{"compound": "orthorhombic ordered Cs0.5Rb0.5O", "space_group": "Pmmn", "method": "PBE+D3", "formation energy per atom [eV atom⁻¹]": -1.3}
{"compound": "monoclinic CN2Nb4Ta2", "space_group": "C2", "method": "SevenNet-0 (machine-learned potential)", "formation energy per atom [eV atom⁻¹]": -0.8}
{"compound": "orthorhombic Ba2HfO5SZr", "space_group": "Imma", "method": "DFT (PBE)", "formation energy per atom [eV atom⁻¹]": -3.0}
{"compound": "In3Al2AsSb4", "space_group": "Cm", "method": "DFT (PBE)", "formation energy per atom [eV atom⁻¹]": -0.2}
{"compound": "monoclinic ordered In0.5Ga0.5Te0.5Se0.5", "space_group": "P2/m", "method": "SevenNet-l3i5 (machine-learned potential)", "formation energy per atom [eV atom⁻¹]": -0.3}
{"compound": "rhombohedral BiGeSbTe4", "space_group": "R3m", "method": "rev-vdW-DF2", "formation energy per atom [eV atom⁻¹]": -0.1}
{"compound": "monoclinic ordered In0.5Ga0.5P0.5Sb0.5", "space_group": "Cm", "method": "DFT (PBEsol)", "formation energy per atom [eV atom⁻¹]": -0.1}
{"compound": "CsRbSnI6", "space_group": "F-43m", "method": "DFT (PBEsol)", "formation energy per atom [eV atom⁻¹]": -1.1}